DFT results

formula  case  theory  remark  result
amorphous HfO2 with 6.7 OH per nm²  reaction O-H* + Hf(MeCp)2Me(OMe) → O-Hf(MeCp)2(OMe)* + CH4 (Hf(MeCp)2Me(OMe) = methoxo(methyl)bis(methylcyclopentadienyl)hafnium) at a full inhibitor layer of ethanol (bound by EtOH + OH* → C2H5O* + H2O; 5.9 per nm²), less one molecule per cell,, 1.19 nm² cell  rev-vdW-DF2//r2SCAN+rVV10  not checked against measurements; a spectator ligand has slipped on or left its metal; one patch of a glass that a learned potential made  transition-state energy (relative to the separated reactants) 1.79 eV; activation barrier (from the adsorbed state) 2.60 eV; shift of the transition-state energy by the inhibitor (inhibited less uninhibited surface, each at its best site) 2.19 eV; reaction energy (from the separated reactants to the adsorbed products) 0.02 eV; reaction energy (from the separated reactants to the separated products) -0.13 eV
bare TiN(100)  reaction RuCpEt(CO)2 → Ru(C5H5)Et(CO)* + CO* (RuCpEt(CO)2 = dicarbonyl(cyclopentadienyl)(ethyl)ruthenium), 1.16 nm² cell  RPBE//r2SCAN+rVV10  r2SCAN+rVV10 missed its lab check on barriers  activation barrier (from the adsorbed state) 1.30 eV; transition-state energy (relative to the separated reactants) 1.76 eV
dehydrated amorphous SiO₂ with 1.4 free OH groups per nm² and strained, exposed Si atoms  H2 adsorbed on a full inhibitor layer of aniline (bound by aniline → C6H6N* + H*; 1.4 per nm²), 1.45 nm² cell, gas at 10 Pa  transition-state theory on optB88-vdW//r2SCAN+rVV10  r2SCAN+rVV10 missed its lab check on layers' densities and losses; one patch of a glass that a learned potential made; the slab has a lower form  log10 of the equilibrium fractional coverage by the intact molecule, ignoring reactions (250 °C) -7.8